Calculated properties

An inhibitor layer of 1,2-ethanedithiol (bound by ethanedithiol → C2H5S2* + H*, opening a bond of the surface) on amorphous SiO2 with 4.1 OH/nm² (inhibitor coverage 0.7 nm⁻² (molecules), 1.45 nm² cell) was studied in r2SCAN+rVV10 (remark: one patch of a glass that a learned potential made; sensitive to the site; the slab has a lower form; this layer may not form), where its mean d_S-Si at the adsorbate-surface interface equals 2.11 Å, its mean Q_Bader of a molecule's largest adsorbed fragment equals -0.66 e and its supercell dipole moment change from the uninhibited surface, positive when the positive end points to the vacuum equals 0.09 e Å.